Calculated properties

Crystal, Space group, System, Functional, Remark, Theoretical band gap [eV]
C₄H₉NO₂Se, P-1, +1% uniaxial deformation along [010], HSE06+D3(BJ), -, 5.11
C4H20B4Cl2N2O6, P-1, -, revM06, -, 7.37
C₂SbSnZr₄, P-6m2, at a pressure of 9 GPa, DFT-HSE06, -, 0.00
CaO₄Ru, I4₁/amd, -1% equibiaxial strain in (001), DFT-r2SCAN, -, 1.11
MgPbSSe, R3m, +1.2% uniaxial deformation along [0001], vdW-DF-cx, -, 0.70
AlFe₆Ge, P-6m2, alternating spin-up and spin-down (0001) planes, WC, -, 0.00
HfZr2S5Te, P1, P1 order with 67% unlike pairs, HSE06+D3, -, 1.38
CrNi₂S₄, P-1, cell parameters taken from CrV₂S₄, PBEsol+DMFT, -, 0.00
C10H4Br2N4S4, P21/c, at 1 GPa, DD-RSH-CAM, -, 2.71
SrIrNi, Imma, -, DFT-HSE06, -, 0.00
FeMn, Cmmm, -1.2% equibiaxial strain in (010), DFT-PBEsol, doubtful, 0.00
HgCd4S2Te3, R3m, -, DFT-HSE06, -, 0.49